DFT results

* Sr2Pb2HoCu3O8 (P21/c): r²SCAN+U mean Bader charge (Sr) 1.62 e, mean Bader charge (Pb) 1.16 e, mean Bader charge (Ho) 2.20 e, mean Bader charge (Cu) 0.91 e, mean Bader charge (O) -1.31 e
* PdNi15Ge4 (P4/mmm): r²SCAN mean Bader charge (Ni) -0.03 e, mean Bader charge (Pd) -0.37 e, mean Bader charge (Ge) 0.21 e
* Ca3TlCs4Br12 (Im-3m): r²SCAN+rVV10 mean Bader charge (Cs) 0.88 e, mean Bader charge (Tl) 0.93 e, mean Bader charge (Ca) 1.55 e, mean Bader charge (Br) -0.76 e
* RhZrHf (I4mm): r²SCAN mean Bader charge (Rh) -1.64 e
* Al2RuTa3C (Fd-3m): r²SCAN mean Bader charge (Ta) 1.06 e, mean Bader charge (Ru) -3.77 e, mean Bader charge (Al) 1.35 e, mean Bader charge (C) -2.11 e
* MoAl2F9 (P-3m1): r²SCAN+U mean Bader charge (Al) 2.66 e, mean Bader charge (Mo) 2.27 e, mean Bader charge (F) -0.84 e
* Sn5La2Ca (Cmcm): r²SCAN mean Bader charge (Ca) 1.34 e, mean Bader charge (La) 1.34 e, mean Bader charge (Sn) -0.80 e
* Tl2HgSe2O6 (R-3m): r²SCAN mean Bader charge (Tl) 0.82 e, mean Bader charge (Hg) 1.13 e, mean Bader charge (Se) 1.96 e, mean Bader charge (O) -1.11 e
* PaAgNa2Se4 (P2/m): r²SCAN+rVV10 mean Bader charge (Na) 0.85 e, mean Bader charge (Ag) 0.41 e, mean Bader charge (Pa) 2.17 e, mean Bader charge (Se) -1.07 e
* Ga2Au3Ca (C2/m): r²SCAN mean Bader charge (Ca) 1.47 e, mean Bader charge (Au) -0.78 e, mean Bader charge (Ga) 0.43 e
* SrGe2As2 (R-3m): r²SCAN+rVV10 mean Bader charge (Sr) 1.36 e, mean Bader charge (Ge) 0.36 e, mean Bader charge (As) -1.04 e
* AgPt2Sc4 (R-3m): r²SCAN mean Bader charge (Sc) 1.57 e, mean Bader charge (Pt) -2.64 e, mean Bader charge (Ag) -1.01 e
* CrCuGeS4 (Imma): r²SCAN mean Bader charge (Cu) 0.60 e, mean Bader charge (Cr) 1.41 e, mean Bader charge (Ge) 1.39 e, mean Bader charge (S) -0.85 e
* Zn2ULaSb2O2 (P4mm): r²SCAN mean Bader charge (La) 1.97 e, mean Bader charge (U) 2.05 e, mean Bader charge (Zn) 0.34 e, mean Bader charge (Sb) -0.98 e, mean Bader charge (O) -1.36 e
* ZnPd6Nb (P4/mmm): r²SCAN mean Bader charge (Nb) 1.57 e, mean Bader charge (Pd) -0.35 e, mean Bader charge (Zn) 0.52 e
* NiCs2BrCl6 (I4/mmm): r²SCAN+U+rVV10 mean Bader charge (Cs) 0.89 e, mean Bader charge (Ni) 1.14 e, mean Bader charge (Br) 0.26 e, mean Bader charge (Cl) -0.53 e
* Zr3CoSi2 (Pnma): r²SCAN mean Bader charge (Zr) 1.41 e, mean Bader charge (Co) -1.24 e, mean Bader charge (Si) -1.50 e
* NaBrO3 (P213): r²SCAN mean Bader charge (Na) 0.90 e, mean Bader charge (Br) 2.13 e, mean Bader charge (O) -1.01 e
* VMnI4 (P2/m): r²SCAN+U+rVV10 mean Bader charge (Mn) 1.21 e, mean Bader charge (V) 1.22 e, mean Bader charge (I) -0.61 e
* C14H20BN (P21/m): r²SCAN+rVV10 mean Bader charge (C) -0.03 e, mean Bader charge (H) 0.00 e, mean Bader charge (B) 2.01 e, mean Bader charge (N) -1.47 e
* Al7AgCa2 (P-4m2): r²SCAN mean Bader charge (Ca) 1.37 e, mean Bader charge (Ag) -1.40 e, mean Bader charge (Al) -0.19 e
* Ta5Sr3O15 (P4/mbm): r²SCAN mean Bader charge (Sr) 1.68 e, mean Bader charge (Ta) 2.98 e, mean Bader charge (O) -1.33 e
* TaInS2 (P63/mmc): r²SCAN mean Bader charge (In) 0.38 e, mean Bader charge (Ta) 1.71 e, mean Bader charge (S) -1.04 e
* FeTlCs2F6 (Fm-3m): r²SCAN+U mean Bader charge (Cs) 0.92 e, mean Bader charge (Tl) 0.88 e, mean Bader charge (Fe) 2.12 e, mean Bader charge (F) -0.81 e
* TaZr14Sc (Amm2): r²SCAN mean Bader charge (Sc) 1.21 e, mean Bader charge (Zr) 0.07 e, mean Bader charge (Ta) -2.14 e
* Ba3Sc2O5S (P4/mmm): r²SCAN mean Bader charge (Ba) 1.51 e, mean Bader charge (Sc) 2.03 e, mean Bader charge (O) -1.42 e, mean Bader charge (S) -1.47 e
* Cd2NaRb3F9 (P-3m1): r²SCAN mean Bader charge (Rb) 0.91 e, mean Bader charge (Na) 0.90 e, mean Bader charge (Cd) 1.57 e, mean Bader charge (F) -0.75 e
* Sc2O2Te (P63/mmc): r²SCAN mean Bader charge (Sc) 1.95 e, mean Bader charge (O) -1.39 e, mean Bader charge (Te) -1.13 e
* AgPd4Y (F-43m): r²SCAN mean Bader charge (Y) 1.83 e, mean Bader charge (Pd) -0.43 e, mean Bader charge (Ag) -0.10 e
* HfCeF7 (P21): r²SCAN+U mean Bader charge (Ce) 2.42 e, mean Bader charge (Hf) 2.94 e, mean Bader charge (F) -0.77 e
* AcKCs2Br6 (P21/c): r²SCAN+rVV10 mean Bader charge (Cs) 0.86 e, mean Bader charge (K) 0.84 e, mean Bader charge (Ac) 2.16 e, mean Bader charge (Br) -0.79 e
* Sc2GeO5 (C2/c): r²SCAN mean Bader charge (Sc) 2.14 e, mean Bader charge (Ge) 2.48 e, mean Bader charge (O) -1.35 e